DFT results

| Formula | Symmetry | System | Theory | Result |
|---|---|---|---|---|
| HfB2 | P6/mmm | cell parameters taken from NbB2 | PW91 | near-Fermi-level density of states (DOS, window half-width ≈ 0.2 eV) 0.092 states/eV per atom |
| Zr2Sn3S5Se5 | P3m1 | - | LDA | effective mass of electrons 0.57 m₀ |
| TiReS4 | - | 2D sheet | rSCAN | near-Fermi-level density of states (DOS, window half-width ≈ 0.2 eV) 0.269 states/eV per atom |
| orthorhombic MgSiN2 | - | - | PBE+D3 | effective mass of electrons 0.35 m₀ |